Compound	Space group	Theory	Remark	ΔHf [eV per atom]
tetragonal AsGaRh5	P4/mmm	HSE06	doubtful: it includes the strain energy of another functional's geometry	-0.49
monoclinic Al4As3Ga2Sb3	Cm	MACE-MPA-0 (machine-learned potential)	-	-0.26
trigonal Co4MoTa	P-3m1	rSCAN	doubtful: it includes the strain energy of another functional's geometry	-0.03
orthorhombic Al6AsP4Sb	C222	PBEsol	-	-0.44
orthorhombic Ge2Mo3V3	Pmm2	MACE-MPA-0 (machine-learned potential)	-	-0.25
trigonal Mo2Re2S7Se	P3m1	LDA	doubtful: it includes the strain energy of another functional's geometry	-0.72
tetragonal C6Si5Zr	P-4m2	r2SCAN	-	-0.23
rhombohedral Au2Cu3	R-3m	PET-OMAD-S (machine-learned potential)	-	0.03